First-principles data

r²SCAN+rVV10 with HSE06 band edges predicts that H in an interstitial position (H_i) in Cu2MgSiTe4 in I-42m, no. 121 (under the most favorable growth conditions for the defect) has a defect formation energy at mid-gap of 1.47 eV.
r²SCAN with HSE06 band edges predicts that antisite Sn on the Sr sublattice (Sn_Sr) in strontium tin oxide (SrSnO3) in Cmcm, no. 63 has a zero-phonon line for hole capture in charge state 0 of 2.25 eV, a Franck–Condon relaxation energy on hole trapping by the 0 charge state of 0.74 eV, a mean phonon energy ħω for hole capture at q = 0 of 55 meV, a lower limit on the Huang–Rhys factor for hole capture by a center of charge 0 of 13.4, a classical barrier height Eb for nonradiative h⁺ capture at q = 0 of 0.76 eV and a peak emission energy Eem for hole capture at charge 0 (if radiative) of 1.51 eV.
DFT-HSE06 gives a (100)-oriented antiferroelectric potassium cyanide surface (a half layer of KCN termination above KCN, from the bulk band edges) a valence band maximum below the vacuum level of 7.07 eV.
r²SCAN with HSE06 band edges predicts that the In vacancy (V_In) in chalcopyrite InGaP2 in I-42d, no. 122 (under the most favorable growth conditions for the defect) has a defect formation energy ΔHD,q (q = +3, EF = EV) of 1.54 eV, a defect formation energy ΔHD,q (q = +2, EF = EV) of 2.00 eV, a defect formation energy ΔHD,q (q = +1, EF = EV) of 2.29 eV, a defect formation energy ΔHD,q (q = 0, EF = EV) of 3.55 eV, a defect formation energy ΔHD,q (q = -2, EF = EV) of 5.12 eV and a defect formation energy ΔHD,q (q = -3, EF = EV) of 6.34 eV.
r²SCAN+U gives the (10-10) surface of GaVO3 in P63/mmc (ending in GaO2 over V2O2) a direction-averaged surface stress (tensile positive) of 4.2 N/m.
r²SCAN+rVV10 with HSE06 band edges predicts that the Te vacancy (V_Te) in gallium sesquitelluride (Ga2Te3) in Cc, no. 9 (Wyckoff site 4a, (x, y, z) = (0.13, 0.42, 0.36), atomic chemical potentials minimizing the defect formation energy) has a defect formation energy ΔHD,q (q = 0, EF = EV) of 1.19 eV, a defect formation energy ΔHD,q (q = -1, EF = EV) of 2.10 eV and a defect formation energy ΔHD,q (q = -2, EF = EV) of 3.06 eV.
DFT-HSE06 gives a (01-18)-oriented CaAl2O(BO3)2 surface in R-3c, no. 167 (O termination above Al, O and O, from the bulk band edges) a conduction band minimum below the vacuum level of 1.87 eV.
r²SCAN with HSE06 band edges gives Tb on the Ba site (Tb_Ba) in barium magnesium carbonate (BaMg(CO3)2) in R-3c, no. 167 (under the most favorable growth conditions for the defect) a defect formation energy ΔHD,q (q = +1, EF = EV) of -1.38 eV, a defect formation energy ΔHD,q (q = 0, EF = EV) of 3.24 eV, a defect formation energy ΔHD,q (q = -1, EF = EV) of 7.95 eV, a defect formation energy ΔHD,q (q = -2, EF = EV) of 13.34 eV and a defect formation energy ΔHD,q (q = -3, EF = EV) of 18.91 eV.
r²SCAN+rVV10 with HSE06 band edges gives Cr on the Cd site (Cr_Cd) in cadmium(II) telluride (CdTe) an emission FWHM at 300 K for electron capture in charge state +1 of 0.23 eV.
PBE0 gives the complex formed by Si on the Hf site and Sr on the Hf site (Si_Hf–Sr_Hf) in m-hafnium(IV) oxide a complex binding energy (Si_Hf^{0} + Sr_Hf^{-2} → (Si_Hf–Sr_Hf)^{-2}, isolated defects minus complex) of 0.99 eV.
r²SCAN with HSE06 band edges gives C on the As site (C_As) in BeZnSn2As4 in I-4, no. 82 a (-1/0) CTL above the VBM of 0.03 eV and a (-1/0) CTL below the CBM of 1.12 eV.
DFT-r2SCAN gives the complex formed by Ti on the In site and the O self-interstitial (Ti_In–O_i) in bixbyite diindium trioxide a (+1/+2) CTL above the VBM of -0.18 eV and a (-1/+1) CTL above the VBM of 1.39 eV.
DD-RSH-CAM predicts that Au in an interstitial position (Au_i) in sinoite (disilicon dinitride oxide) (remark: further charges may be stable) has a zero-phonon line for hole capture in charge state 0 of 4.83 eV, a Franck–Condon relaxation energy on hole trapping by the 0 charge state of 1.04 eV, a mean phonon energy ħω for hole capture at q = 0 of 71 meV, a lower limit on the Huang–Rhys factor for hole capture by a center of charge 0 of 14.7, a classical barrier height Eb for nonradiative h⁺ capture at q = 0 of 3.44 eV and a peak emission energy Eem for hole capture at charge 0 (if radiative) of 3.79 eV.
r²SCAN+rVV10 predicts that stannite Cu2CdSnTe4 has a DOS at the Fermi level (SOC included) of 0.006 per eV per atom.
DFT-r2SCAN predicts that a (100)-oriented LaV2Al20 surface in Fd-3m, no. 227 (a half layer of Al termination above Al) has an E_vac − EF of 4.33 eV.
r²SCAN+rVV10 with HSE06 band edges gives the H vacancy (V_H) in CaHAsO4·H2O in Pbcn, no. 60 (8d site (0.19, 0.24, 0.31), growth conditions most favorable to the defect) a defect formation energy at mid-gap of 0.98 eV.